Calculated properties

compound; symmetry; case; functional; remark; result
Sn₂PtS₃Se₃; P3m1; Ga atom occupying a Sn lattice site (GaSn) (site 1 of 2), 25% Ga doping; PBEsol+D3(BJ); doubtful: it relaxed to a cell whose proportions differ from the given one's by over 8%; "total spin moment per cell 0.000 μ_B; maximum atom-resolved spin moment 0.000 μ_B"
Ti₄SiC₂S; P6̄m2; P atom occupying a C lattice site (PC), substitution level 1/8; PBEsol; -; ΔE_sub 0.94 eV
Cd₃STe₂; Imm2; neutral vacancy on the Te sublattice (VTe), 30-site supercell; HSE06; -; "calculated largest energy gap near the Fermi level 1.696 eV; calculated HOMO-LUMO gap 1.696 eV"
CaPtPdGa₂; I4̄m2; -; r2SCAN; -; electronic DOS in a window of about ±0.4 eV centered on the Fermi energy 0.456 states/eV per atom
Ca₃Pd₂Au; P4/mmm; -; r2SCAN; -; volume 22.2 Å^3/atom
InGaSe₃; C2/m; free-standing 2D crystal, layer number N = 1; r2SCAN+D3(BJ); -; calculated bandgap energy 1.67 eV
MoSi₃C₄; Pmm2; -; r2SCAN; -; "a 3.048 angstrom; lattice constant b 6.365 angstrom; length of lattice vector c 4.536 angstrom"
(100)-oriented Ga₂Al₃P₅ surface; C2; t_film = 8.6 Å; HSE06; -; IP 5.63 eV
(112̄0)-oriented Ti₂CuAl₄ surface; R3m; t_film = 5.6 Å; HSE06; -; electronic DOS in a window of about ±0.2 eV centered on the Fermi energy 0.525 states/eV per atom
(100)-oriented Nb₂WSi₂ surface; P4/mbm; t_film = 13.1 Å; WC; -; electronic DOS in a window of about ±0.2 eV centered on the Fermi energy 0.492 states/eV per atom
Sc₈CoAu₅Cu₂; I4/mmm; -; PBEsol; -; "electronic DOS in a window of about ±0.4 eV centered on the Fermi energy 0.810 states/eV per atom; spin polarization near the Fermi level -1.01 %; mixing enthalpy with respect to P4/mmm Sc₄Au₃Cu and P4/mmm Sc₄Co₃Cu 16.23 meV/atom"
CdGa4P4S; Cm; Ge substituting for Ga (site 2 of 4), 1 in 12; HSE06; doubtful: it includes the strain energy of another functional's geometry; ΔE_sub 1.97 eV
(101)-oriented CaFe₂Si₂ surface; I4/mmm; t_film = 3.6 Å; HSE12s; -; net magnetic moment μ 0.80 μB per atom
WMo₃S₆Te₂; P6̄m2; neutral vacancy on the Mo sublattice (VMo) (next to 6 S), 36-site supercell; r2SCAN+rVV10; -; calculated HOMO-LUMO gap 0.000 eV
Ti₃Pt₂NiGe₃; P3m1; -; N12-SX; -; calculated bandgap energy 1.26 eV
(001)-oriented BaIrAs₂ surface; Cmcm; t_film = 6.8 Å; SOGGA; -; calculated bandgap energy 0.00 eV
Ca3Zn2Si4; C2/m; (010) surface, 4.1 Å film; PBEsol; -; electronic DOS in a window of about ±0.2 eV centered on the Fermi energy 0.714 states/eV per atom
Ba2In6Sn; P-3m1; -; PET-OMat-S (machine-learned potential); -; "Hill-averaged shear modulus GH 13.08 GPa; VRH-averaged elastic modulus E 34.55 GPa; elastic stiffness c11 51.40 GPa; elastic stiffness c12 31.54 GPa; elastic stiffness c13 17.90 GPa; elastic stiffness c33 52.48 GPa"
CuNiV₂O₇; Cc; -; r2SCAN; -; formation enthalpy -1.96 eV/atom
PbGaBO₄; Pnma; -; PBEsol; -; formation enthalpy -1.97 eV/atom
(100)-oriented MgTiIrPt surface; I4̄m2; t_film = 8.3 Å; HSE06; -; calculated bandgap energy 0.00 eV
(110)-oriented Ti₃CN₂ surface; Cmcm; t_film = 8.0 Å; r2SCAN; -; vacuum work function 3.62 eV
(100)-oriented KAg₂SbSe₄ surface; I4̄2m; t_film = 10.5 Å; PBEsol; doubtful: the cells may differ in a second way, such as a distortion that only some of them made, so their differences needn't come from the stated change; surface formation energy 0.15 J/m^2
WCo₃; -; (100) thin film, approximately 8 Å in thickness, {0001}-oriented in the parent hexagonal frame, copper in place of the outermost cobalt; PBEsol; -; electronic DOS in a window of about ±0.2 eV centered on the Fermi energy 0.845 states/eV per atom